BiAsO3 (P2_13) was studied in HSE, where its energy of formation equals -1.19 eV/atom. PtAu2Al6 (Immm) was studied in GGA-PBEsol, where its volume equals 17.7 Å³/atom. rock-salt TaC (Fm-3m) was studied in r²SCAN, where its density equals 14.43 g/cm³, its energy above competing phases equals -30 meV/atom, its cohesive energy equals 8.47 eV/atom and its states at Fermi level equals 0.30 per eV per atom. Experimentally, it has a density of 14.3 g/cm³ (298 K) and a cohesive energy of 8.46 eV per atom (NaCl type). Within r²SCAN+U, BiCoO(PO4) (P2_1/c) is found to have a lowest optical vibration at Γ of 47 cm⁻¹. Within HSE, CuAu-ordered CuGaSe2 is found to have a computed least direct gap of 0.95 eV, a computed band gap with spin-orbit coupling of 0.87 eV, a density of 5.47 g/cm³ and an energy above competing phases of 13 meV/atom. As measured, CuGaSe2 (chalcopyrite, I-42d) has a band gap of 1.7 eV (298 K), a band gap of 1.67 eV (direct) and a density of 5.56 g/cm³. Within r²SCAN, AgThPa2N5 (R3m) is found to have a bulk modulus of 154 GPa. Within r²SCAN, LiBeSb (F-43m) is found to have a shear modulus of 55 GPa and a Young's modulus of 125 GPa. The (0001) surface of WSeS (P-3m1) was studied in r²SCAN+rVV10, where its surface energy equals 0.19 J/m2. Within r²SCAN, KMgP7 (P3_1) is found to have a volume of 29.1 Å³/atom. Ta2WC3 (P6_3/mmc) was studied in r²SCAN, where its energy of formation equals -0.41 eV/atom. Within r²SCAN, BaLaC4 (I4_1/amd) is found to have a bulk modulus of 67 GPa. Within r²SCAN, Sc5Ta2B12 (Immm) is found to have a volume of 10.3 Å³/atom. LiZnGaO3 (Cmc2_1) was studied in r²SCAN, where its mean electron mass equals 0.34 m_e. Within r²SCAN, Ba3LaRuO6 (R-3c) (remark: the magnetic order is undecided) is found to have a net moment of 0.00 μB/atom. AgHg2GaTe4 (I-4) was studied in HSE06+D3, where its computed band gap equals 0.62 eV. LuHf3Be4Ge4 (Fmm2) was studied in phonons alone in r²SCAN, at 300 K, where its mean free path of electrons at 300 K in r2SCAN equals 13.1 nm.